First-principles data

Compound; Space group; Case; Method; Remark; Result
Mg2YAg; Cmcm, no. 63; Ti_Y defect, sublattice concentration 1/8; DFT (r2SCAN); doubtful; net spin magnetization integrated over the cell 1.708 μB
CaCuAl; I4/mmm; (100) surface, 4.3 Å film; MS0; doubtful: it includes the strain energy of another functional's geometry; surface energy per unit area 1.0 J/m^2
Ir2Cu2S3O3; Cm; -; SevenNet-l3i5 (machine-learned potential); doubtful: the cell and its end members may not have kept one structure; IrCuO3–IrCuS3 mixing energy (C2/m endmembers as reference) 115.6 meV/atom
ZrCo2P2; P-3m1; (11-20) surface, 5.4 Å film; MS-PBEl; doubtful: it includes the strain energy of another functional's geometry; surface energy per unit area 1.9 J/m^2